Calculated properties

Crystal & System & Method & Remark & ¹⁷O quadrupole coupling constant (C_Q) [MHz] & Electric field gradient asymmetry parameter \\
\hline
a-InGaZnO$_{4}$ (cooling rate 270 K/ps) & O atom (bonded to 3 In and 1 Zn; 3.25 Å from the defect) at an O vacancy (charge +2; the missing O was bonded to 1 In, 1 Ga and 1 Zn; nearest metals Ga at 1.7 Å, Zn at 2.4 Å, In at 2.9 Å, Zn at 3.1 Å and In at 3.6 Å) & r²SCAN & such values missed their lab check; a learned potential made the glass; the structure isn't a minimum in HSE06; the sign means little, as η is near 1 & 3.76 & 0.98 \\